DFT results

Calculations on SrCaGa4O8 (space group Imm2) with r2SCAN yield an energy above hull of 64 meV/atom, a cohesive energy of 5.11 eV/atom and a density of 4.57 g/cm³. Calculations on MgAu8 (space group I4/mmm) with r2SCAN yield a permittivity at 633 nm (ε1) of -13 and a permittivity at 633 nm (ε2) of 3.9. With r2SCAN, we obtain for Pt2TaTi (space group P4/mmm, no. 123) a mean spins with what they induce (Ti) of 0.71 μB. With r²SCAN+U shifted to the HSE06 gap, we obtain for rhodochrosite (MnCO3) (space group R-3c) an onset of direct absorption at 1 per μm of 5.59 eV, a calculated onset above band gap of 0.18 eV, an onset of direct absorption at 10 per μm of 5.85 eV, a direct absorption at 589 nm of 0.00 per μm and an efficiency of an ideal solar cell 0.5 μm thick by direct absorption of 0.0 %. Calculations on C14H14N4S4 (space group C2/c, no. 15) with r²SCAN+rVV10 shifted to the HSE06 gap yield a refractive index at long wavelengths of 1.86, an electronic permittivity of 3.46, a refractive index at 589 nm of 1.91, a birefringence at long wavelengths of 0.202, a birefringence at 589 nm of 0.233 and a Abbe number of 22. With r²SCAN+rVV10, we obtain for MnP2S6 (space group R3) an energy of formation of -0.4 eV/atom. With r2SCAN, we obtain for Y2ScGa2 (space group P4/mbm) an energy of formation of -0.6 eV/atom. Calculations on IrZrSc (space group Pnma, no. 62) with r2SCAN yield a shear modulus of 35.1 GPa, a Young's modulus of 96.0 GPa, a Poisson ratio of 0.37, a density of 8.93 g/cm³, a hydrostatic bulk modulus of 119 GPa and a universal anisotropy index of 0.14.